Calculated properties

monoclinic Nb₂Te₃ (space group C2/m, #12), no spin
functional: r²SCAN+rVV10
E_f: -0.4 eV/atom

Co4Rh5Pt (space group P-3m1)
functional: r²SCAN
mass density: 12.17 g cm⁻³
ΔE vs. competing phases: 60 meV per atom
cohesive energy per atom: 5.17 eV/atom
DOS(EF): 0.87 per eV per atom

triclinic LaNi₂NO₅ (space group P1̄, #2)
functional: r²SCAN+U
remark: the magnetic order is undecided
net magnetic moment μ: 0.0 μB/atom

orthorhombic Pb₂TiO₅ (space group Pbam, #55)
functional: r²SCAN+rVV10
net magnetic moment μ: 0.0 μB/atom